Computed values

| compound | space group | case | theory | remark | result | measured |
|---|---|---|---|---|---|---|
| (010) CsNdCdTe<sub>3</sub> surface | Cmcm, No. 63 | - | r²SCAN+rVV10 | 4f levels left out | ionization potential 3.09 eV | - |
| Zr<sub>4</sub>InC<sub>2</sub>Sb | P-6m2, No. 187 | - | r²SCAN | - | formation energy -0.86 eV/atom | - |
| Zr8ON2 | C2/m | - | r²SCAN+rVV10 | - | density 6.71 g/cm³; energy above competing phases 10 meV/atom; cohesive energy 6.82 eV/atom; states at Fermi level 0.58 per eV per atom | - |
| SbAsO<sub>4</sub> | P2<sub>1</sub>/m, No. 11 | - | r²SCAN+rVV10 | - | density 4.94 g/cm³; energy above competing phases 30 meV/atom; cohesive energy 4.29 eV/atom | - |
| Ti9In3O2 | C2/m | (11-1) surface | r²SCAN | - | surface energy 1.59 J/m2 | - |
| monoclinic InVO<sub>4</sub> | C2/m, No. 12 | - | DD-r²SCANH with spin-orbit coupling | - | excess of the least direct gap over the band gap by DD-r2SCANH 0.12 eV | - |
| La<sub>2</sub>Sc<sub>2</sub>Si<sub>2</sub>O | I4/mmm, No. 139 | - | r²SCAN | - | largest atomic moment 0.18 μB; magnetisation 0.13 T; size of the spin polarisation at Fermi level 38 % | - |
| LuAgSb2 | P4/nmm | (112) surface | r²SCAN | - | surface energy 0.67 J/m2 | - |
| BaNd<sub>2</sub>Cr<sub>2</sub>O<sub>7</sub> | I4/mmm, No. 139 | - | r²SCAN | - | formation energy -3.11 eV/atom | - |
| Sm<sub>3</sub>SnN | Pm-3m, No. 221 | - | r²SCAN | - | bulk modulus 90 GPa | - |
| 2H-AgInO<sub>2</sub> | - | - | r²SCAN | - | bulk modulus 127 GPa | - |
| Tb2Se3 | Pnma | - | r²SCAN+rVV10 | - | formation energy -2.20 eV/atom | - |
| (100) defect chalcopyrite HgAl<sub>2</sub>S<sub>4</sub> surface | - | - | r²SCAN | - | ionization potential 6.68 eV | - |
| (10-10) AlZr<sub>4</sub>N<sub>3</sub> surface | P6<sub>3</sub>/mmc, No. 194 | - | r²SCAN | on (10−10), with the saddle 0.53 eV below the gas | barrier to splitting gaseous H2O in r2SCAN 0.00 eV | - |
| Sc<sub>3</sub>MoN<sub>4</sub> | P2/c, No. 13 | - | HSE06 | - | calculated band gap 1.27 eV | - |
| CuPt-ordered InGaP<sub>2</sub> | R3m, No. 160 | - | evGW0 | - | calculated band gap 1.67 eV | band gap 1.8 eV (spontaneously ordered sample, approximate value) |